First-principles data

compound  symmetry  functional  remark  highest optical phonon frequency at Γ [cm^-1]
trigonal Ga$_{5}$YN$_{6}$  P3m1  PET-MAD-S 1.6 (machine-learned potential)  without LO-TO splitting  767